Hf2Ni3 (space group Cmce) / r2SCAN+rVV10 / DOS within ~0.4 eV of E$_{F}$: 0.865 states/eV per atom
ordered PtS$_{0.75}$Se$_{1.25}$, 2D form / r2SCAN+D3(BJ)-ATM (remark: doubtful) / conduction band minimum below the vacuum level: 4.40 eV
BaAu$_{3}$Bi$_{3}$ (space group P6$_{3}$/m), neutral gold monovacancy, 28 atoms per supercell, pure elements as reference / r²SCAN / ΔE$_{f}$: 0.59 eV
Ta$_{3}$Al$_{2}$C(0 0 1) surface (space group P4$_{1}$32), 7.0 Å thick / HSE / WF: 4.11 eV
NiTiO3 (space group R3c), F substituting for O, 1 in 24 / GGA-PBEsol (remark: not the ground state) / total magnetic moment per cell: 15 Bohr magnetons / highest spin moment of any atom: 1.487 Bohr magnetons
TaNi$_{2}$Al$_{3}$(1 1 0) surface (space group P4/mmm), 8.1 Å thick / HISS+SOC / WF: 4.68 eV
LaYSc$_{2}$Zn$_{2}$In$_{2}$ (space group P-4m2) / LDA (remark: doubtful: it includes the strain energy of another functional's geometry) / E$_{form}$: -0.36 eV/atom
Ti$_{2}$IrO$_{5}$ (space group C2/m) / MACE-MPA-0 (machine-learned potential) (remark: without LO-TO splitting) / highest phonon wavenumber at q = 0 (without LO–TO splitting): 651 1/cm
YAlO3 (space group Pnma), Cd substituting for Al, 1 in 8 / HSE / computed widest band gap in the vicinity of the Fermi level: 6.013 eV / computed energy gap between occupied and unoccupied states: 0.774 eV / total magnetic moment per cell: 1 Bohr magnetons / highest spin moment of any atom: 0.193 Bohr magnetons
TaMoFe4 (space group F-43m), W substituting for Mo, 1 in 4 / mBEEF / DOS within ~0.4 eV of E$_{F}$: 0.956 states/eV per atom / spin polarization near E$_{F}$: 5.44 % / total magnetic moment per cell: 37.83 Bohr magnetons / highest spin moment of any atom: 2.427 Bohr magnetons
NbIr3 (space group Pm-3m), Ta substituting for Ir, 1 in 24 / GGA-PBEsol / DOS within ~0.4 eV of E$_{F}$: 0.470 states/eV per atom
Co4InSe8 (space group I-4m2), S substituting for Se (3-fold site), 1 in 16 / r²SCAN / cell length a: 7.221 Å / c: 10.22 Å / ⟨d⟩ from the doped site to its 3 NNs: 2.232 Å / relative variation of the volume per atom: -0.580 %